Task: estimate the HSE06 hybrid DFT result for triclinic CaH₄P₂O₈ (P1̄).
Answer: calculated min. direct gap 7.91 eV

Task: estimate the optB86b-vdW result for Nb3Te2 (I4/mmm).
Answer: layer exfoliation energy 30.7 meV Å⁻²

Task: estimate the r2SCAN+rVV10 result for monoclinic Sn₂RuTm₂ (C2/m).
Answer: density ρ 9.78 g cm⁻³, E_hull (compound itself excluded from the hull) 21 meV/atom and DOS(EF) 0.43 per eV per atom

Task: estimate the r2SCAN meta-GGA result for Mo2CoB2 (Immm).
Answer: ΔEf -0.46 eV/atom

Q: What does r2SCAN, of the electrons alone, at long wavelengths give for α-GaGeTe?
A: The refractive index anisotropy (Δn) is 0.484 and the optical index n is 3.207.

Q: What does r2SCAN meta-GGA give for hexagonal AlZr₂N (P6₃/mmc)?
A: The density ρ is 5.65 g cm⁻³, the E_hull (compound itself excluded from the hull) is 57 meV/atom, the energy of cohesion is 6.14 eV/atom and the DOS(EF) is 0.37 per eV per atom.

Task: estimate the r2SCAN meta-GGA result for Pd2SbTe (P-6m2) (wavelength: 633, thickness: 10).
Answer: smallest principal value of ħω_p 5.32 eV, principal plasma energy ratio ħω_p,mid/ħω_p,max 1, optical reflectance for 633 nm light 70 %, localised surface plasmon Q factor (−ε1/ε2) for 633 nm light 0.87, lightness index L* 85 and redness (a*) 2

Q: What does DD-RSH-CAM with spin-orbit coupling give for tetragonal In₂SeS₂ (I4₁md)?
A: The calculated E_gap is 3.38 eV.